DFT results

AlZr3Hf3Sb2 (space group P-62m)
functional: r2SCAN
(ρλ)_max (worst transport axis): 85.8 ×10⁻¹⁶ Ω m²

Al3Ni4Mg (space group R-3m)
functional: r2SCAN
V_zz(Mg): -0.05 ×10²¹ V/m²
η of the EFG at Mg: 0.00
magnitude of the Mg quadrupole coupling constant: 0.232 MHz
highest nuclear quadrupole resonance frequency of magnesium: 0.070 MHz